Calculated properties

A surface Ti atom (bonded to 6 N; 3.6 Å below the surface's top heavy atom; one of 12 alike) of O/TiN(111) (1 ML in bulk-continuation N sites, 1/3 of the O present as OH) was studied in r2SCAN+rVV10 (remark: an idealized termination), where its shortest Ti-N bond distance equals 2.11 Å and its max. Ti-N bond distance equals 2.13 Å.